DFT results

Q: What does r2SCAN give for silver at the gold position (Ag_Au) (6-fold site) in Au₇CuIn₂Sb₂ (No. 69) (sublattice concentration 1/14)?
A: The density of states within about 0.4 eV of the Fermi level is 0.380 states/eV per atom.

Task: estimate the PBEsol result for neutral antisite indium on the scandium sublattice (In_Sc) in ScPd₅In₂ (No. 139) (32 atoms/cell).
Answer: density of states within about 0.4 eV of the Fermi level 0.333 states/eV per atom

Task: estimate the CAM-B3LYP result for a neutral oxygen vacancy (V_O) (5-fold site) in Dion–Jacobson layered perovskite CsSr₂Nb₃O₁₀ (32 atoms/cell) (remark: doubtful: the run may have ended in a false, metastable or unconverged electronic or spin state).
Answer: calculated gap between filled and empty levels 0.000 eV

Q: What does PBEsol give for a freestanding sheet of RuTlOCl₄?
A: The density of states within about 0.4 eV of the Fermi level is 0.434 states/eV per atom.

Task: estimate the mBEEF result for Cr₃GaN (No. 166).
Answer: density of states within about 0.4 eV of the Fermi level 0.858 states/eV per atom

Task: estimate the PBEsol result for neutral antisite cadmium on the barium sublattice (Cd_Ba) in Ba₂CdH₆ (No. 139) (36-atom cell, chemical potentials of the pure elements).
Answer: defect formation energy 2.73 eV

Task: estimate the rMS-RPBEl result for Ru₂AlSi (No. 123).
Answer: density of states within about 0.4 eV of the Fermi level 0.430 states/eV per atom

Q: What does HSE06+D3 give for AlIn₂Se₃ (No. 1)?
A: The lattice constant a is 6.793 Å, the lattice constant b is 6.794 Å, the lattice constant c is 8.825 Å, the density is 4.807 g/cm³, the mean distance to the nearest neighbour is 2.492 Å and the mean spacing of the layers is 8.531 Å.